CH3NH2(ads) → CH2NH2(ads) + H(ads) on Si-terminated PtSi(011) (axes b < a < c); harmonic transition-state theory on r²SCAN+rVV10//rev-vdW-DF2 (remark: the same calculation in rev-vdW-DF2 missed its lab check on barriers; the barrier may be too low, as DFT didn't follow the whole path; a much lower path may exist); log10(k1/s⁻¹), forward step, T = 200 °C -3.2; log10(k1/s⁻¹), forward step, T = 300 °C -0.3; log10(k1/s⁻¹), forward step, T = 400 °C 1.8; base-10 logarithm of the per-site reverse rate constant in s⁻¹ at 300 °C and unit coverages -1.4; log10 of the reactive uptake coefficient per gas-surface collision at T = 300 °C -2.4
initially bare TiN(100) after substitution of 11.2 N per nm², each by 2 O, removal of one surface atom as TiO2(g), cell area 0.71 nm²; RPBE//r²SCAN+rVV10 (remark: not checked against measurements; a rebuilt layer, which a real surface needn't reach; an upper bound); energy required for removal at the least strongly held site found, any ligands being taken from the surface 6.10 eV
hydroxylated hexagonal La2O3(0001), with 10.0 OH per nm², reaction O-Hf(NMe2)3* + H2O → O-Hf(NMe2)2(OH)* + HNMe2 (co-reactant's ligand exchange; following O-H* + Hf(NMe2)4 → O-Hf(NMe2)3* + HNMe2; the grafted Hf is bonded to one O and two OH of the surface), 1.20 nm² cell; rev-vdW-DF2//r²SCAN+rVV10 (remark: not checked against measurements); E_ads before reaction (negative = bound) -0.81 eV; overall reaction energy, from separated reactants to separated products -0.68 eV; ΔE_rxn from the separated reactants to the adsorbed products, prior to desorption -0.66 eV; energy cost of desorbing the gaseous product from the surface -0.02 eV
monoclinic HfO2 in P21/c, La on Hf's site, charge +1, spin 1, about C1 symmetry, nucleus: Hf with 7 O at 2.00 to 2.31 Å, 2.11 Å from the atom with the most spin; PBEsol on HSE06 geometries (remark: a lower, rearranged state exists); local spin population from Voronoi analysis -0.009 electrons